[DFT-r2SCAN] a-InGaZnO4 (low density, 5.24 g/cc), Zn atom (bonded to 3 O and 1 H; to 4 O without the defect; 1.72 Å from the defect) at interstitial H (charge -1; as H on metal; nearest metals Zn at 1.6 Å, Zn at 1.7 Å, Ga at 3.0 Å, In at 3.1 Å and Zn at 3.1 Å) (remark: such values missed their lab check; a learned potential made the glass; usually not the lowest form at this charge; includes a lasting rearrangement of the glass): C_Q (e²qQ/h) of ⁶⁷Zn = -16.8 MHz, quadrupole asymmetry parameter η = 0.42
[LAK on r2SCAN geometries] amorphous indium-zinc oxide (1:3 In:Zn), Zn atom (bonded to 3 O; to 4 O without the defect; 1.72 Å from the defect) at an O vacancy (charge 0; the missing O was bonded to 1 In and 3 Zn; nearest metals Zn at 1.7 Å, In at 1.9 Å, Zn at 2.1 Å, Zn at 2.4 Å and Zn at 3.2 Å) (remark: such values missed their lab check; a learned potential made the glass; it may ionize in a larger cell): C_Q (e²qQ/h) of ⁶⁷Zn = 22.3 MHz
[DFT-r2SCAN] amorphous mixed oxide of indium, gallium and zinc in the atomic proportions 1:3:6, Zn atom (bonded to 4 O; 3.97 Å from the defect) at an O vacancy holding one H (charge +1; as H on metal; the missing O was bonded to 1 Ga and 3 Zn; nearest metals Ga at 1.7 Å, Zn at 2.1 Å, Zn at 2.4 Å, Zn at 2.8 Å and Zn at 3.3 Å) (remark: such values missed their lab check; a learned potential made the glass; the sign means little, as η is near 1): C_Q (e²qQ/h) of ⁶⁷Zn = 31.3 MHz, quadrupole asymmetry parameter η = 0.93
[HSE06 on r2SCAN geometries] amorphous mixed oxide of indium, gallium and zinc in the atomic proportions 1:1:4, Zn atom (bonded to 4 O and 1 H; to 4 O without the defect; 1.70 Å from the defect) at an O vacancy holding one H (charge -1; as H on metal; the missing O was bonded to 4 Zn; nearest metals Zn at 1.5 Å, Zn at 1.7 Å, In at 2.1 Å, Zn at 2.7 Å and Zn at 3.3 Å) (remark: such values missed their lab check; a learned potential made the glass; it may ionize in a larger cell; metals trap two of the electrons, and in HSE06 such forms are almost never as stable as charge +1): C_Q (e²qQ/h) of ⁶⁷Zn = 8.6 MHz
[LAK on r2SCAN geometries] amorphous mixed oxide of indium, gallium and zinc in the atomic proportions 4:2:3, Zn atom (bonded to 4 O; 3.42 Å from the defect) at an O vacancy holding one H (charge -1; as H on metal; the missing O was bonded to 2 In and 2 Ga; nearest metals In at 1.5 Å, Zn at 1.7 Å, In at 2.3 Å, Ga at 2.8 Å and Ga at 3.7 Å) (remark: such values missed their lab check; a learned potential made the glass; metals trap two of the electrons, and in HSE06 such forms are almost never as stable as charge +1): C_Q (e²qQ/h) of ⁶⁷Zn = -25.5 MHz
[HSE06 on r2SCAN geometries] amorphous mixed oxide of indium, gallium and zinc in the atomic proportions 2:1:1, Zn atom (bonded to 4 O; 3.67 Å from the defect) at interstitial H (charge +1; as a hydroxyl; nearest metals In at 2.6 Å, In at 2.8 Å, Ga at 2.8 Å, In at 2.9 Å and Ga at 3.1 Å) (remark: such values missed their lab check; a learned potential made the glass): C_Q (e²qQ/h) of ⁶⁷Zn = -21.0 MHz
[r2SCAN with semicore states] amorphous gallium-zinc oxide (1:5 Ga:Zn), Zn atom (bonded to 4 O at 1.92 to 2.15 Å), quenched structure 1, no defects (remark: such values missed their lab check; a learned potential made the glass): C_Q (e²qQ/h) of ⁶⁷Zn = 21.5 MHz
[HSE06 on r2SCAN geometries] amorphous In-Ga-Zn oxide (In:Ga:Zn = 5:1:6), Zn atom (with a share of the trapped electrons; neighbours O at 1.93, 2.03 and 2.08 Å; nearest metal In at 2.59 Å; 4.19 Å from the defect) at interstitial H (charge -1; as a hydroxyl; nearest metals In at 2.6 Å, Zn at 2.6 Å, In at 2.7 Å, Zn at 2.7 Å and In at 2.8 Å) (remark: such values missed their lab check; a learned potential made the glass; the structure isn't a minimum in HSE06; it may ionize in a larger cell; metals trap two of the electrons, and in HSE06 such forms are almost never as stable as charge +1): C_Q (e²qQ/h) of ⁶⁷Zn = 13.5 MHz, quadrupole asymmetry parameter η = 0.82